## IrCr3 (space group Pm-3n)
r2SCAN meta-GGA results
mean Cr on-site force constant: 154 N/m
mean Ir on-site force constant: 204 N/m

## C20H20CoN2O8 (space group P-1)
r2SCAN+rVV10 results
mean N on-site force constant: 629 N/m
mean H on-site force constant: 232 N/m
mean Co on-site force constant: 184 N/m
mean C on-site force constant: 803 N/m
mean O on-site force constant: 460 N/m

## BeO (beryllium oxide) (space group P42/mnm)
r2SCAN meta-GGA results
mean Be on-site force constant: 276 N/m
mean O on-site force constant: 333 N/m

## Cu2CaO3 (space group Pmmn)
r2SCAN meta-GGA results
mean Ca on-site force constant: 141 N/m
mean Cu on-site force constant: 229 N/m
mean O on-site force constant: 169 N/m